Calculated properties

- a-SiO2 in the dried state (surface concentration of free OH: 1.4/nm²) with Si sites that are strained and exposed, reaction MoOCl4 → MoOCl2* + Cl* + Cl* (in which further bonds part too, opening one of the surface's Si-O bonds), 1.45 nm² cell: r2SCAN+rVV10 (remark: one patch of a glass that a learned potential made; the slab has a lower form) Bader net atomic charge of the reacting Si at the saddle point 3.28 e, Bader net atomic charge of the reacting O at the saddle point -1.51 e, Bader net atomic charge of the reacting Mo at the saddle point 2.47 e, Bader net atomic charge of the reacting Cl at the saddle point -0.67 e
- amorphous Si3N4 with 4.3 NH2 and 4.3 NH per nm², reaction Mo(CO)6 → MoC6O6(NH2)* (in which the surface's Si-N bond parts, with what it took from the surface in brackets) at a full inhibitor layer of acetic acid (bound by AcOH + NH2* → C2H3O2* + NH3; 4.3 per nm²), less one molecule per cell,, 1.16 nm² cell: r2SCAN+rVV10 (remark: one patch of a glass that a learned potential made; the slab has a lower form) Bader net atomic charge of the reacting Si at the saddle point 3.17 e, Bader net atomic charge of the reacting N at the saddle point -1.64 e, Bader net atomic charge of the reacting C at the saddle point 0.92 e, Bader net atomic charge of the reacting O at the saddle point -1.30 e
- 4H-SiC(0001) with H on all other sites, reaction NH2* → NH* + H* (decomposition of an adsorbed fragment; the group's H moves to a surface Si atom that is two bonds from its site) at two neighbouring top atoms (Si-NH2 and bare Si), 0.98 nm² cell: r2SCAN+rVV10 Bader net atomic charge on the reacting Si atom, transition state 2.64 e, Bader net atomic charge on the reacting N atom, transition state -1.34 e, Bader net atomic charge on the reacting H atom, transition state -0.35 e